DFT results

SrRuZnP(101) surface (space group P4/nmm), 11.1 Å slab
functional: DFT-HSE06
work function: 3.57 eV

YSc$_{8}$ (space group I4/mmm)
functional: DFT-r2SCAN
lattice constant a: 9.976 Å
lattice constant c: 4.688 Å
density: 3.193 g/cm³
mean distance to the nearest neighbour: 3.263 Å
shortest distance between two atoms: 3.244 Å

Sc6InAl5 (space group C2/m), Ga substituting for Al (site 3 of 3), 1 in 10
functional: DFT-HSE06
density of states within about 0.4 eV of the Fermi level: 0.362 states/eV per atom

Ba$_{2}$Cu$_{2}$HfS$_{5}$(010) surface (space group C2/m), 3.9 Å slab
functional: HISS
ionization energy: 5.68 eV

MgZr2In (space group I4/mmm), (100) surface, 6.5 Å film
functional: DFT-HSE06
theoretical band gap: 0.00 eV

Cd$_{4}$ZnSeTe$_{4}$(010) surface (space group Cm), 8.9 Å slab
functional: DFT (LDA)
electron affinity: 4.20 eV

InAl$_{2}$N$_{2}$P (space group Cm), neutral P self-interstitial ($\mathrm{P_{i}}$), 36 atoms/cell
functional: DFT-r2SCAN
largest shift of a host atom: 0.995 Å

SrAu$_{6}$Si(10-10) surface (space group R-3m), 7.7 Å slab
functional: DFT-r2SCAN
surface energy: 0.61 J/m2